Simulation summary

At the PBE level, a (010) slab of Sn3Te2 in P2_1/m (8.1 Å thick film) shows a vacuum work function of 4.30 eV.
At the PBE level, a (11-20) slab of NbVN2 in P-6m2 (5.7 Å thick film) shows a mean density of states in a window of roughly ±0.2 eV centred on EF of 0.746 states/eV per atom.
According to rev-vdW-DF2, Ta replacing Mo in ε-MoO3 (substituted fraction x = 1/8) has a unit-cell parameter a of 3.905 Å, a unit cell dimension b of 3.722 Å, a cell length c of 7.257 Å, an average nearest-neighbor distance at the 4-coordinate dopant site of 1.924 Å and a relative change in mean atomic volume of 0.485 %.
According to MACE-MPA-0 (machine-learned potential), SnSi2CGe2 in Imm2 (remark: doubtful: it relaxed to a cell whose proportions differ from the given one's by over 8%) has an E_f of 0.28 eV per atom.
According to r²SCAN+D3(BJ)-ATM, a neutral Se vacancy in 1T-TiSe2 in P-3m1 (27-atom cell, Ti-rich) has a formation energy E_f of 0.33 eV.
According to rev-vdW-DF2, neutral Li in an interstitial position in HfZrGeSnO8 in I-4 (24-atom supercell, referenced to the pure elements) (remark: doubtful: it includes the strain energy of another functional's geometry) has a formation energy E_f of 0.70 eV.
According to r²SCAN, InAl2P3 in P3m1 has a calculated largest Eg near the Fermi energy of 1.581 eV and a calculated occupied-unoccupied gap of 1.581 eV.
At the PBEsol level, HfNb5N6 in P-6m2 shows a unit-cell parameter a of 2.978 Å and a cell length c of 16.49 Å.
At the PET-MAD-S 1.6 (machine-learned potential) level, a neutral Re-on-Mo antisite (site 1 of 2) in WMo2ReSe8 in Pmm2 (24-atom supercell, referenced to the pure elements) (remark: doubtful: it includes the strain energy of another functional's geometry) shows a formation energy E_f of 1.55 eV.
At the PBEsol level, an ultrathin sheet of PtAsBr in P3m1 (3-layer) (remark: doubtful) shows an electron affinity (EA) of 3.97 eV.
According to PBEsol, the (10-10) surface of CuZn in R-3m (3.8 Å film) has an average distance from each atom to its closest neighbor of 2.482 Å, a slab thickness between the outermost nuclei of 2.394 Å and a smallest interatomic separation of 2.462 Å.
At the PET-MAD-S 1.6 (machine-learned potential) level, ScCu2N2I in P-6m2 shows a K0 of 112 GPa.